Computed values

| Formula | Space group | Case | Theory | Remark | Result | experimental value |
|---|---|---|---|---|---|---|
| FeAs2 | Pnnm | (010) surface, 17.6 Å film | rSCAN | doubtful | ionization energy 5.12 eV | - |
| NbReSi | #157 | germanium replacing silicon (Ge_{Si}) (6-fold site), 1 in 9 | LAK | doubtful: it includes the strain energy of another functional's geometry | substitution energy E_sub 0.80 eV | - |
| GaInSSe | #160 | nanosheet, 3 layers | PBE0@PBE | - | calculated electronic band gap 2.17 eV | - |
| NbMoWS6 | P1 | - | PBE+D3(BJ) | - | calculated electronic band gap 0.00 eV | - |
| Ti6InAlC2 | P4/mmm | neutral In interstitial, 30-atom cell | LDA | doubtful: the average over energy may be far from the value at the Fermi level itself, and can even change the other way | density of states within about 0.4 eV of the Fermi energy 0.661 states/eV per atom | - |
| ilmenite MgO3Sn(11-20) | - | 5.2 Å film | LDA | - | ionization energy 7.11 eV | - |
| Ge3C | P3m1 | neutral Ge interstitial, 32-atom cell | LDA | - | density of states within about 0.4 eV of the Fermi energy 0.200 states/eV per atom | - |
| Br4K2Pd | #123 | - | PBEsol | - | ρ_calc 3.614 g/cc; mean nearest-neighbour (NN) spacing 2.702 Å; cell parameter a 7.342 Å; unit-cell edge length c 4.298 Å; mean shortest distance from Br to any other atom 2.433 Å | density = 3.559 g/cm³, a = 7.403, c = 4.293 Å |
| open-framework Si (Si24) | - | (001) face, 6.4 Å film, hydrogen-capped | PBE | - | calculated electronic band gap 0.75 eV | bulk Si (Si24, Cmcm): band gap = 1.35 eV (quasi-direct) |
| CdCl2(001) | #58 | 5.8 Å film | HSE06 | - | E_vac − E_CBM 4.49 eV | - |
| Ba2CaNb4O12Sr | #139 | - | MACE-MPA-0 (machine-learned potential) | - | E_f -2.89 eV/atom | - |
| Cd2SSe | P3m1 | - | PBE | - | calculated largest eigenvalue gap in the neighborhood of the Fermi level 0.775 eV; calculated energy separation between the highest filled and lowest empty states 0.775 eV | - |
| AgCoSn2 | #31 | - | PBEsol | - | cell parameter a 3.876 Å; lattice constant b 6.252 Å; unit-cell edge length c 6.076 Å; ρ_calc 9.119 g/cc; mean nearest-neighbour (NN) spacing 2.594 Å; minimum distance between any two atoms 2.545 Å | - |
| CaO6SrTi2 | - | (100) surface slab, about 8 Å thick | PBE0+D3(BJ) | - | calculated minimum direct band gap 4.685 eV | - |
| Br6MgSn2(10-10) | #162 | 6.1 Å film | LDA | - | E_vac − E_CBM 3.96 eV | - |
| Ge3SiSn6 | #6 | - | r²SCAN | - | mean bond length at the Ge site for 4-fold coordination 2.645 Å; mean bond length at the Si site for 4-fold coordination 2.611 Å | - |
| AlCo4Ti | #216 | lead replacing aluminum (Pb_{Al}), 1 in 4 | r²SCAN | doubtful: it includes the strain energy of another functional's geometry | substitution energy E_sub -0.29 eV | - |
| AlAsPTl(11-20) | #156 | 4.1 Å film | optB88-vdW | doubtful: it includes the strain energy of another functional's geometry | surface formation energy 0.54 J/m² | - |
| AlAs2Ga2In2Sb3 | #8 | - | MACE-MPA-0 (machine-learned potential) | - | longitudinal sound velocity vl (polycrystalline) 3.912 km/s; speed of sound (shear waves, polycrystal) 2.114 km/s; Debye temperature from elastic constants 227.0 K | - |
| Al2NP | #156 | neutral aluminum-site vacancy (V_{Al}) (4-fold site), 36-atom cell | PBE | - | largest displacement of a host atom 0.464 Å | - |
| C3NbTa2(001) | #71 | 9.5 Å film | PBE | - | vacuum work function 4.02 eV | - |
| AlAuC2N4 | #12 | neutral aluminum interstitial (Al_{i}), 24-atom cell | HSE06 | doubtful | net spin magnetisation per cell 0.496 μB; highest spin magnetic moment among all atomic sites 0.055 μB | - |
| BiCuOSe | #129 | hydrogen replacing oxygen (H_{O}), 1 in 8 | LDA | - | calculated largest eigenvalue gap in the neighborhood of the Fermi level 0.311 eV; calculated energy separation between the highest filled and lowest empty states 0.000 eV | undoped BiCuOSe (ZrSiCuAs type, P4/nmm): band gap = 0.8 eV (approximate) |
| Al5InN6 | #10 | neutral nitrogen-site vacancy (V_{N}) (site 3 of 4), 24-atom cell, from the pure elements | PBE | doubtful: it includes the strain energy of another functional's geometry | ΔEf 4.18 eV | - |
| AsGa | - | (10-10) surface slab, about 10 Å thick, with Sb for the outermost As | LDA | - | calculated minimum direct band gap 0.328 eV | - |
| BiSbTe3 | #10 | nanosheet, 1 layer | PBE+D3 | - | hole effective mass mh* harmonically averaged over directions 0.627 m₀ | - |
| B4GaLu | #65 | - | PBEsol | - | E_f -0.31 eV/atom | - |
| SSnTe(001) | #216 | 5.6 Å film | PBEsol | doubtful: it includes the strain energy of another functional's geometry | surface formation energy 0.28 J/m² | - |
| NZr | #194 | - | PBE | doubtful: it includes the strain energy of another functional's geometry | E_f -1.71 eV/atom | NZr (fcc metal lattice, Fm-3m): formation enthalpy = -365.3 kJ/mol (298 K) |
| Cd2MgO6Pb3 | #44 | - | rVV10 | doubtful: the gap is so narrow that the bands may be inverted | hole effective mass mh* harmonically averaged over directions 1.096 m₀ | - |
| Pt5Rh3 | #139 | - | PBE | - | V/N 15.0 Å³ per atom | - |
| 2H-SiC | P63mc | (10-10) surface, 13.3 Å film, hydrogen-capped | r2SCAN+D4 | - | ionization energy 5.11 eV | - |